DFT results

formula  symmetry  system  functional  remark  E_form [eV]
AuCdRbS₂  Pcca, No. 54  neutral Au on the Cd site (Au_Cd), 40-atom supercell, elemental reference states  HSE06  -  2.17
Hf₂Nb₂S₁₀Zr  P3m1, No. 156  neutral missing S atom (v_S) (site 9 of 10), 45-atom supercell, elemental reference states  r2SCAN+D3(BJ)  -  2.10
half-Heusler MnNiSb  -  neutral interstitial Sb (Sbᵢ), 24-atom supercell, elemental reference states  GGA-PBEsol  -  2.07
aluminum  P31m, No. 157  neutral monovacancy (v_Al) (site 1 of 4), 54-atom supercell, elemental reference states  GGA-PBEsol  -  0.60
HfS₂Te₂Zr  -  neutral missing Zr atom (v_Zr) in a sheet, 36-atom supercell, elemental reference states  GGA-PBEsol  doubtful  6.53
double perovskite cesium sodium lanthanum chloride  -  neutral interstitial Cl (Clᵢ), 30-atom supercell, elemental reference states  r²SCAN  doubtful: the cell's symmetry or starting geometry may have kept it from a lower structure  1.36
BaMg4Ge2Si  P4/mmm  neutral Si vacancy, 32-atom cell, from the pure elements  r2SCAN+SOC  -  2.12
LaPd₉Y₂  P4/mmm, No. 123  neutral interstitial N (Nᵢ), 24-atom supercell, elemental reference states  PET-OMAD-S (machine-learned potential)  -  1.26